| Crystal | Space group | System | Method | Computed band gap E_g [eV] |
|---|---|---|---|---|
| SrHfF6 | Cmme | no spin | r²SCAN | 7.99 |